{"formula": "chalcopyrite ZnGeAs2", "xc": "r²SCAN", "r2SCAN electron-phonon coupling constant λ at a doping of 0.1 holes per atom": 0.35, "r2SCAN logarithmically averaged phonon energy ħω_log at a doping of 0.1 holes per atom [meV]": 14.7, "Tc (anisotropic, r2SCAN, 0.1 holes/atom) [K]": 0.3, "superconducting Tc at 0.1 holes/atom (r2SCAN) [K]": 0.3}